DFT results

When Pt on Zr's site in monoclinic ZrO2 [P21/c] (charge -3, spin 1/2, about C1 symmetry) is calculated with PBEsol on HSE06 geometries (remark: this charge is never the stable one), the combined contribution of all oxygen atoms to the net spin magnetisation is 0.34 electrons, the combined contribution of all platinum atoms to the net spin magnetisation is 0.55 electrons and the combined contribution of all zirconium atoms to the net spin magnetisation is 0.10 electrons.